Computed values

- SrGeZnSb2 (Cmc2_1): TPSS average DOS within approximately ±0.2 eV of the Fermi level 0.092 states/eV per atom
- PdSr2RaO5 (Immm), uniaxial strain ∥ [010]: +1.6%, transverse dimensions constant: PET-MAD-S 1.6 (machine-learned potential) E_strain 2.093 meV/atom, uniaxial stress (+ tensile, − compressive) 2.658 GPa
- La2Cs2TeSe3 (P3m1), under biaxial strain of +2% in the (11-20) plane: evGW0@r²SCAN calculated E_gap 2.83 eV
- SrY3Mg4 (P4/mmm): PBEsol lowest optical phonon frequency at Γ (imaginary shown as negative) 45.21 cm^-1